Calculated properties

1. tantalum disulfide (TaS2) (R-3m): MS-PBEl DOS near EF (about ±0.2 eV) 0.500 states/eV per atom
2. MnNi5 (P-62m), (0001) plane strained biaxially by -0.75%: r2SCAN DOS near EF (about ±0.2 eV) 0.951 states/eV per atom, spin polarization near the Fermi level -68.66 %, maximum atom-resolved spin moment 3.571 Bohr magnetons, strain energy 1.502 meV per atom, mean in-plane stress σ∥ (positive = tensile) -3.044 GPa
3. Nb3IrPdIn3 (P-6): r2SCAN DOS near EF (about ±0.2 eV) 0.672 states/eV per atom
4. Sc3Cu4 (I4/mmm), (001) plane strained biaxially by -0.8%: HISS DOS near EF (about ±0.2 eV) 0.349 states/eV per atom, spin polarization near the Fermi level 19.58 %, maximum atom-resolved spin moment 0.318 Bohr magnetons
5. TiNb6Pb (Amm2), on the lattice of TiNb6Ga: SCAN+rVV10 DOS near EF (about ±0.2 eV) 0.944 states/eV per atom
6. fluorite-type SnO2 (Fm-3m): rev-vdW-DF2 DOS near EF (about ±0.2 eV) 0.056 states/eV per atom
7. Ta3VN5 (Cm): r2SCAN DOS near EF (about ±0.2 eV) 0.263 states/eV per atom
8. PtTi4Al5 (P4/m), uniaxially strained by +1.2% along [001]: r2SCAN DOS near EF (about ±0.2 eV) 0.538 states/eV per atom, strain energy 0.445 meV per atom, uniaxial stress (tension positive) 0.931 GPa
9. RhAlCu2 (Pmm2): optPBE-vdW DOS near EF (about ±0.2 eV) 0.427 states/eV per atom
10. Mg2Ag3Cd3 (P-6m2), +0.8% uniaxial strain along [1-100]: LDA DOS near EF (about ±0.2 eV) 0.303 states/eV per atom
11. BaCaSnBiO6 (F-43m), at 9 gigapascals: PBEsol DOS near EF (about ±0.2 eV) 0.103 states/eV per atom
12. Cu6Sn (R-3m): r2SCAN DOS near EF (about ±0.2 eV) 0.283 states/eV per atom, C11 228.2 GPa, C12 105.3 GPa, C13 95.29 GPa, C33 189.1 GPa, C44 27.99 GPa